Computed values

When MnCo2Al in Fm-3m is calculated with PBEsol+DMFT, the largest paramagnetic-state d-shell local moment at long times is 3.186 μ_B and the maximum short-time (τ = 0) d-shell moment is 3.420 μ_B.

We ran HSE12 on monoclinic PdTeO3 in #11 (biaxially strained by +1% in the (001) plane) and found that its calculated direct band gap is 3.077 eV and its optical transition energy (median) is 7.788 eV.

We ran PBEsol on orthorhombic Sc5Sb4S in #71 (ε_[010] = -2.4%, uniaxial) and found that its near-Fermi-level density of states (DOS, window half-width ≈ 0.2 eV) is 0.274 states/eV per atom, its strain energy per atom is 8.011 meV/atom and its σ_uniaxial (tensile > 0) is -4.753 GPa.

We ran HSE06 on orthorhombic Ti12CO3N2 in #35 (at a pressure of 10 GPa) and found that its calculated Eg is 0.00 eV.

We ran SevenNet-l3i5 (machine-learned potential) on tetragonal Hf5FeZn4 in #123 (remark: doubtful: it relaxed to a cell whose proportions differ from the given one's by over 8%) and found that its formation energy per atom is -0.26 eV per atom.

We ran r²SCAN on monoclinic NbNi3 in #11 and found that its volumetric mass density is 9.271 g cm⁻³, its mean NN distance is 2.525 angstrom, its a is 4.501 angstrom, its unit cell dimension b is 5.078 angstrom, its c-axis length is 8.584 angstrom and its ∠(a, c) of the conventional cell is 100.8 degrees.

When orthorhombic Ni5Cu7 in #65 is calculated with SevenNet-l3i5 (machine-learned potential), the bulk elastic modulus is 179 GPa.

We ran PBEsol on hexagonal SnSe in #194 and found that its near-Fermi-level density of states (DOS, window half-width ≈ 0.2 eV) is 0.206 states/eV per atom and its average Fermi velocity is 6.710 10⁵ m/s.

We ran r²SCAN on monoclinic Ba2Mg6PbSi2 in #8 and found that its volume is 27.4 A^3/atom.

We ran PET-OMAD-S (machine-learned potential) on orthorhombic Mg4Sn3S7 in #44 and found that its formation energy per atom is -0.99 eV per atom.

When cubic TaCo2 in #227 (ε_biax = +1.5% in the (001) plane, all other strains zero) is calculated with PBEsol, the near-Fermi-level density of states (DOS, window half-width ≈ 0.2 eV) is 1.422 states/eV per atom, the spin polarisation of the electronic states near the Fermi level is -20.38 %, the max. atomic spin moment ms is 0.353 μ_B, the strain energy per atom is 10.22 meV/atom and the average in-plane normal stress (+ tensile, − compressive) is 8.589 GPa.

We ran GAM on rhombohedral Co2Pt2Cu3 in #160 (remark: doubtful: it includes the strain energy of another functional's geometry) and found that its formation energy per atom is 0.09 eV per atom.